First-principles data

r²SCAN+rVV10 gives CaP3NOF18 (space group P1) a G-modulus of 8 GPa and a Young's modulus of elasticity of 21 GPa.
r²SCAN predicts that YCo$_{3}$O$_{6}$ (space group Pnma, orthorhombic) has a formation energy from the elements of -1.95 eV/atom.
Boltzmann equation in r²SCAN+U gives cubic Cu$_{2}$O(SeO$_{3}$) (temperature: 300) a mean fractional phonon linewidth ⟨Γ/ω⟩ at T = 300 K from r²SCAN+U of 7.2 % and a relative coherence contribution to the lattice thermal conductivity at 300 K (r2SCAN+U) of 60 %.
r²SCAN gives Na$_{2}$Co$_{2}$GeO$_{6}$ (space group C2/m, monoclinic) (temperature: 300) a lattice thermal conductivity along the most conductive direction at 300 K (BTE, r2SCAN) of 20.24 W/(m·K), a direction-averaged phonon thermal conductivity of the isotopically pure crystal at 300 K from the Boltzmann transport equation with r2SCAN of 14.57 W/(m·K), a four-phonon scattering rate of heat-carrying phonons normalized to their total rate at 300 K (Boltzmann equation, r2SCAN functional) of 8.4 %, a Λ at κ$_{cum}$/κ$_{L}$ = 0.5 (r2SCAN phonon BTE, 300 K) of 27.1 nm, a phononic thermal conductivity κ$_{ph}$ parallel to the crystallographic a axis at 300 K from the BTE at the r2SCAN level of 20.24 W/(m·K) and a κ$_{L}$ along b at 300 K (r2SCAN, phonon BTE) of 18.24 W/(m·K).
r²SCAN predicts that the Ba$_{3}$Y$_{4}$O$_{9}$(01$\bar{1}$2) surface (space group R3, rhombohedral) has a surface energy γ of 0.94 J/m2.
r²SCAN+U predicts that lithium uranium fluoride (Li₃UF₆) (space group P4/nmm, #129) has a formation energy from the elements of -3.44 eV/atom.
r²SCAN predicts that the (100) surface of Nb4Fe5Sb4 (space group P-43m) has a surface energy γ of 1.85 J/m2.
r²SCAN gives Cs$_{2}$Hg$_{2}$CdTe$_{3}$S (space group C2/m, monoclinic) a density of 5.82 g/cm^3, a signed distance to the hull of all other phases (positive above) of 20 meV per atom and a cohesion energy of 2.20 eV/atom.